Simulation summary

| Crystal | Symmetry | System | Theory | Remark | Result |
|---|---|---|---|---|---|
| CsGdCo₄Si₄ | P4/mmm, tetragonal | - | DFT-r2SCAN | - | largest atomic moment 7.11 μB; magnetisation 0.00 T; size of the spin polarisation at Fermi level 0.00 %; lead of parallel spins over the best other order -4.9 meV per magnetic atom |
| TaSbO₅ | P2₁/c, monoclinic | (100) surface | DFT-r2SCAN | - | ionization energy 6.93 eV |
| In₁₈RuMoReO₃₆ | P3, trigonal | - | HSEsol | - | volume 11.9 Å³/atom |
| CdBe₄Te₅ | Pmn2₁, orthorhombic | - | DFT-r2SCAN | - | theoretical band gap 1.48 eV |
| BaCa₂(O₂)₃ | C2/c, monoclinic | - | DFT-r2SCAN | - | volume 14.0 Å³/atom |
| CuSi₂N₃ | Cmc2₁, orthorhombic | (100) surface | DFT-r2SCAN | - | surface energy 1.46 J/m2 |
| Y₃Sc₂Ga₃O₁₂ garnet | - | - | DFT-r2SCAN | - | theoretical band gap 4.38 eV |
| TiRu₄AlSi₂ | P4/mmm, tetragonal | (100) surface | DFT-r2SCAN | - | surface energy 2.43 J/m2 |
| Y₁₇Fe₆SbO₃₆ | P1, triclinic | (100) surface | DFT-r2SCAN | - | surface energy 1.08 J/m2 |
| Co₂O₃ (dicobalt trioxide) | Pbcn, orthorhombic | - | DFT-r2SCAN | - | bulk modulus 287 GPa |
| Ba₃AgRu₂O₉ | P6₃/mmc, hexagonal | - | DFT-r2SCAN | - | net magnetic moment 0.00 μB/atom |
| CsMgSiTe₃ | Pbcn, orthorhombic | (001) surface | r2SCAN+rVV10 | edges about 2.3 eV deeper on a face of like energy | semilocal electron affinity 1.05 eV; semilocal ionisation energy 3.31 eV |